- reaction Rh(CH2CHCHCH2)(Cp)* + O* → Rh(cyclo[CCHCHCHCH])(CH2CHCHCH2)* + OH* on Rh(211) precovered with 7.9 O per nm², surface cell area 1.78 nm²: rev-vdW-DF2 (remark: the barrier may be too high, as the path starts above the reactants' lowest state; the surface itself rearranges; the layer rearranges into a higher form than its reference, and a lower one may exist) d(C–H) at the transition state for the bond being cleaved 1.25 Å, H-O bond length in the transition state (forming bond) 1.33 Å, magnitude of the imaginary frequency at the transition state in the rigid-slab approximation 977 cm-1, net Bader charge of the adsorbate at the transition state -0.20 e, ΔZPE‡ (forward) -0.12 eV
- reaction CCH2CHCCCHCHC* + O* → CCHCHCCCHCHC* + OH* on the Ir(100) surface: rev-vdW-DF2 (remark: a much lower path may exist) d(C–H) at the transition state for the bond being cleaved 1.25 Å, H-O bond length in the transition state (forming bond) 1.42 Å, magnitude of the imaginary frequency at the transition state in the rigid-slab approximation 842 cm-1, net Bader charge of the adsorbate at the transition state -1.33 e, ΔZPE‡ (forward) -0.12 eV